Computed values

1. α-quartz SiO2 (P3221), S on O's site next to Sn on Si's site, in its lowest form at each charge: HSE06 (remark: the supercell may bias an open shell's anisotropy; not checked against measurements) change in formation energy per unit tensile biaxial strain in the (001) plane for charge state +1 with the Fermi level at the valence band maximum -87 meV/%, dE_f/dε for uniaxial stress ∥ [100] (ε > 0 in tension, q = +1, E_F = E_VBM, min. over orientations) -81 meV/%, max. dE_f/dε over orientations (uniaxial stress ∥ [100], tensile ε > 0, q = +1, E_F = E_VBM) 7 meV/%
2. fluorinated bixbyite In₂O₃(111) with 3.4 F/nm², reaction In* + 3 F* + THF(g) → In vacancy + InF3(THF)(g) at a top In atom (originally bonded to 3 O and 3 F), A = 1.78 nm² per surface cell: HSE06-D3(BJ)//r2SCAN+rVV10 (remark: not checked against measurements) overall ΔE per removed atom 4.88 eV
3. the reaction Zr(N(CH3)2)3(Cp)* + H* → Zr(N(CH3)2)3* + CpH* on Al-terminated D023-ZrAl3(110): harmonic transition-state theory on rev-vdW-DF2 (remark: this method missed its lab check on barriers; a lower path, on which other bonds change too, may exist) log10 of the backward rate constant in site⁻¹ s⁻¹ at 300 °C and unit coverages -3.3
4. β-Si₃N₄ (0001) facet functionalized with NH₂ at 6.0/nm² and NH at 6.0/nm², adsorbed product of the step N-Si(SiCl3)Cl2* + H → N-Si(SiCl3)Cl* + HCl (earlier: Si2Cl6 binds at N-H and loses Cl as HCl; SiCl3 = trichlorosilyl), surface concentration Γ = 0.67 nm⁻²: r2SCAN on r2SCAN+rVV10 geometries (remark: the product may have lower forms) vacuum-level shift upon adsorption (vs. the adsorbate-free surface) 0.78 eV
5. gaseous Rh(CO)(NH3), name: ammine(carbonyl)rhodium: G0W0@ωB97X-D3(BJ)//ωB97X-D3(BJ) (remark: not checked against measurements) negative of the energy of occupied level 13 relative to vacuum, counted from the highest, degenerate levels grouped 33.6 eV
6. amorphous Ga-Zn oxide (Ga:Zn = 2:1), O atom (neighbours Ga at 1.83 Å (which has 4 O), Ga at 1.88 Å (5 O), Ga at 1.91 Å (4 O); 3.2 Å from the defect) at an O vacancy (charge 0; the missing O was bonded to 2 Ga and 1 Zn; nearest metals Ga at 1.5 Å, Ga at 1.6 Å, Zn at 3.3 Å, Ga at 3.3 Å and Ga at 3.5 Å), 1 eV broadening, energy scale calibrated to ZnO's measured peak: r2SCAN with a full core hole (remark: not checked against measurements; a learned potential made the glass) maximum cross-section σ_max of the 1st of 2 O K-edge absorption peaks 1.00 Mb, O K-edge XANES peak height (absolute cross section, 2nd of 2 peaks) 1.06 Mb
7. an N vacancy with added F near the interface of Si3N4 on the polar faces of Al0.25Ga0.75N, 1.4 Å into the Al0.25Ga0.75N from interface 1, the metal face, (0001), of Al0.25Ga0.75N against Si3N4: HSE06 (remark: one site in one model; not checked against measurements) E_b(F) at constant q = +2 (vs. free F atom, E_b > 0 means bound) 6.18 eV, E_b(F) at constant q = +1 (vs. free F atom, E_b > 0 means bound) 3.58 eV, E_b(F) at constant q = 0 (vs. free F atom, E_b > 0 means bound) 4.38 eV, binding energy (BE) relative to gas-phase atomic F (E_F − E_VBM = 0 in Al₀.₂₅Ga₀.₇₅N, positive means bound) 5.43 eV, binding energy relative to an isolated F atom with the Fermi level at midgap of Al₀.₂₅Ga₀.₇₅N (positive = bound) 4.87 eV, energy released on binding a free F atom with the Fermi level at the bottom of the Al₀.₂₅Ga₀.₇₅N conduction band 4.14 eV
8. an adlayer of CH3O on Si/Ti-terminated Ti5Si3(0001), 1.44 nm² cell: r2SCAN+rVV10//rev-vdW-DF2 (remark: not checked against measurements; the surface itself rearranges; run without spin, with rev-vdW-DF2's change with spin added; the program warned about an electronic state) Ē_f per adsorbate (θ = 9.7 nm⁻², zero of energy: CH₄(g), H₂O(g), H₂(g)) -0.03 eV